Computed values

Task: estimate the revPBE result for BaCaSn2O6 (P4/mmm, No. 123) (-2.4% biaxial strain parallel to (001)).
Answer: calculated smallest direct gap 2.996 eV

Q: What does DFT-PBE give for Cd3ZnS2Se2 (I4/mmm, No. 139)?
A: The lattice constant a is 5.536 Å, the lattice constant c is 11.11 Å, the density is 6.090 g/cm³ and the mean distance to the nearest neighbour is 2.692 Å.